- Nb5WMo4 (P4/mmm): PET-OMat-S (machine-learned potential) lowest optical phonon at the zone centre (negative if imaginary) 41.02 cm⁻¹
- TaNi6Cd (P4/mmm): PET-OMat-S (machine-learned potential) lowest optical phonon at the zone centre (negative if imaginary) 102.4 cm⁻¹
- LiCu2SbS4 (I-42m): PET-MAD-S 1.6 (machine-learned potential) lowest optical phonon at the zone centre (negative if imaginary) 76.54 cm⁻¹
- Cu3BiO6 (Cmmm): SevenNet-l3i5 (machine-learned potential) lowest optical phonon at the zone centre (negative if imaginary) -169.4 cm⁻¹
- Hg6S2SeTe3 (P3m1): PET-OMat-S (machine-learned potential) lowest optical phonon at the zone centre (negative if imaginary) 12.95 cm⁻¹
- TcLiO4 (Cmcm): PBEsol lowest optical phonon at the zone centre (negative if imaginary) 80.43 cm⁻¹, mean electronic relative permittivity 3.217, onset of strong absorption (10 per μm) 3.455 eV, reflectance at 589 nm 17.03 %, refractive index at 589 nm 2.405, extinction coefficient at 589 nm 0.000
- Sc4CAs2 (I4/mmm): PBEsol lowest optical phonon at the zone centre (negative if imaginary) 113.6 cm⁻¹
- Zn2Ir2TiZrMg2 (P-4m2): PBEsol lowest optical phonon at the zone centre (negative if imaginary) 54.71 cm⁻¹